At the r²SCAN+rVV10 level, orthorhombic CoIBr (space group No. 24) shows a net magnetic moment of 0.00 μB/atom.

At the r²SCAN+rVV10 level, hexagonal Y5Bi3 (space group No. 193) (remark: the magnetic order is undecided) shows a net magnetic moment of 0.16 μB/atom.

According to r2SCAN, triclinic GaB (space group No. 2) has a net magnetic moment of 0.00 μB/atom.

According to r²SCAN+rVV10, Ni2ZnAs2 (space group Pnnm) has a net magnetic moment of 0.00 μB/atom.

According to r²SCAN+U+rVV10, orthorhombic AlWO2Cl4 (space group No. 63) (remark: the magnetic order is undecided) has a net magnetic moment of 0.12 μB/atom.

According to r²SCAN+U, cubic CuFe3O6 (space group No. 206) (remark: the magnetic order is undecided) has a net magnetic moment of 0.00 μB/atom.

According to r²SCAN+rVV10, orthorhombic CsRb2AuPb3Sn (space group No. 31) has a net magnetic moment of 0.00 μB/atom.

According to r2SCAN, V3Fe5Zn2 (space group Cm) (remark: the magnetic order is undecided) has a net magnetic moment of 0.77 μB/atom.